DFT results

Q: What does DFT-r2SCAN give for CuAg3F8 in R-3m (remark: doubtful)?
A: The computed largest energy gap near the Fermi level is 2.475 eV.